With r2SCAN+SOC, we obtain for the neutral V_Hf defect (site 1 of 4) in Zr₂Hf₆CN₇ (Pmmm, orthorhombic) (32-atom cell, chemical potentials of the pure elements) (remark: doubtful: it includes the strain energy of another functional's geometry) a ΔEf of 2.1 eV.

Calculations on the neutral V_O defect (next to 1 Mn and 1 Nb) in Nb₂MnBa₃O₉ (P3̄m1, trigonal) (30-atom cell, chemical potentials of the pure elements) with GGA-PBEsol yield a ΔEf of 5.4 eV.

Calculations on a neutral N vacancy (next to 3 Al and 1 Ga) in Ga2AlN2P (P3m1) (24-atom cell, from the pure elements) with r²SCAN yield a ΔEf of 4.6 eV.

With r2SCAN+rVV10, we obtain for a neutral Si-on-Al antisite (8-fold site) in Fe2AlSi (Pm-3m) (32-atom cell, from the pure elements) a ΔEf of -0.5 eV.

Calculations on a neutral N vacancy (site 3 of 5) in Ta3W5C3N5 (Pm) (32-atom cell, from the pure elements) with r²SCAN yield a ΔEf of 1.8 eV.

With HSE, we obtain for the neutral V_Sn defect in Sn₂Al₃CoLa₃ (P31m, trigonal) (27-atom cell, chemical potentials of the pure elements) (remark: doubtful: it includes the strain energy of another functional's geometry) a ΔEf of 2.1 eV.

With r²SCAN, we obtain for the neutral V_Sn defect (site 1 of 6) in Sn₃SiGe₄ (Cm, monoclinic) (48-atom cell, chemical potentials of the pure elements) (remark: doubtful: a label or description may not fit the structure that was computed) a ΔEf of 2.1 eV.

Calculations on the neutral V_S defect in Y₆As₃TeS₂ (C2/m, monoclinic) (36-atom cell, chemical potentials of the pure elements) with GGA-PBEsol (remark: doubtful: it relaxed to a cell whose proportions differ from the given one's by over 8%) yield a ΔEf of 4.5 eV.

Calculations on the neutral Oᵢ defect in LaGe₅ (Immm, orthorhombic) (24-atom host supercell, Ge-rich regime) with r²SCAN yield a ΔEf of -2.3 eV.

With HSE, we obtain for the neutral Ag_Hf defect in HfInAgS₄ (Imma, orthorhombic) (56-atom cell, chemical potentials of the pure elements) (remark: doubtful: it includes the strain energy of another functional's geometry) a ΔEf of 7.3 eV.

Calculations on the neutral V_Pt defect (site 4 of 4) in Zn₂Pt₉Hf (P4/mmm, tetragonal) (24-atom cell, chemical potentials of the pure elements) with PET-MAD-S 1.6 (machine-learned potential) yield a ΔEf of 1.7 eV.

With GGA-PBEsol, we obtain for the neutral V_Sb defect (site 1 of 2) in Al₈PAs₅Sb₂ (Cm, monoclinic) (48-atom cell, chemical potentials of the pure elements) a ΔEf of 2.4 eV.

With GGA-PBEsol, we obtain for the neutral V_Pd defect in PdCoGe₄ (R3̄m, rhombohedral) (24-atom cell, chemical potentials of the pure elements) (remark: doubtful: it relaxed to a cell whose proportions differ from the given one's by over 8%) a ΔEf of 1.8 eV.

With AM05, we obtain for the neutral Hᵢ defect in Zn₂Cd₂SSe₃ (P3m1, trigonal) (32-atom cell, chemical potentials of the pure elements) (remark: doubtful: it includes the strain energy of another functional's geometry) a ΔEf of 2.0 eV.

Calculations on the neutral Snᵢ defect in Sn₂CdPbSe₄ (Pm, monoclinic) (32-atom cell, chemical potentials of the pure elements) with r²SCAN (remark: doubtful: it includes the strain energy of another functional's geometry) yield a ΔEf of 1.4 eV.

With GGA-PBEsol, we obtain for the neutral V_Ta defect (4-fold site) in Ta₄SiC₂ (Cmcm, orthorhombic) (42-atom cell, chemical potentials of the pure elements) a ΔEf of 4.1 eV.

With MS-B86bl, we obtain for the neutral Oᵢ defect in In₂Pd₃S₂ (R3̄m, rhombohedral) (28-atom cell, chemical potentials of the pure elements) (remark: doubtful: it includes the strain energy of another functional's geometry) a ΔEf of 0.1 eV.

With r²SCAN, we obtain for the neutral Mg_Sn defect in SnPt₆Mg (P4/mmm, tetragonal) (32-atom cell, chemical potentials of the pure elements) a ΔEf of -0.9 eV.

With HSE, we obtain for the neutral V_Sr defect in Ga₃AuPd₄Sr₂ (P4̄m2, tetragonal) (30-atom cell, chemical potentials of the pure elements) (remark: doubtful: it includes the strain energy of another functional's geometry) a ΔEf of 3.2 eV.

Calculations on the neutral In_Au defect (site 2 of 3) in InAu₅ (P2/m, monoclinic) (36-atom host supercell, Au-rich regime) with r2SCAN+D4 yield a ΔEf of 0.2 eV.

With LDA, we obtain for the neutral V_Ta defect in Fe₄TaHf (F4̄3m, cubic) (24-atom cell, chemical potentials of the pure elements) (remark: doubtful: it includes the strain energy of another functional's geometry) a ΔEf of 3.6 eV.

Calculations on a neutral Pd-on-Fe antisite in MnFePd3Ni3 (P4mm) (32-atom cell, from the pure elements) with r²SCAN yield a ΔEf of 0.8 eV.

Calculations on a neutral Ni vacancy in Co5NiCu2 (Pmm2) (32-atom cell, from the pure elements) with r²SCAN yield a ΔEf of 1.6 eV.

With GGA-PBEsol, we obtain for a neutral As vacancy (next to 2 Ga and 2 In) in In2Ga2AlAs5 (I-4m2) (30-atom cell, from the pure elements) a ΔEf of 2.5 eV.